tetragonal Nb2MnCu9 (P4/mmm, tetragonal) / PBEsol+DMFT (remark: not the ground state) / largest lasting moment of a d shell in the paramagnet 3.613 μB / largest instantaneous moment of a d shell 3.719 μB
orthorhombic Mg2CoO3 (Immm, orthorhombic) / GGA-PBEsol (remark: not the ground state) / density of states within about 0.4 eV of the Fermi level 0.702 states/eV per atom / largest spin moment on one atom 2.399 μB
triclinic Cs2AlInC4O12 (P-1, triclinic) / GW (G0W0 from HSE06) / calculated band gap 7.40 eV
trigonal CsMnVF6 (P312, trigonal) / HSE / net magnetic moment 0.78 μB per atom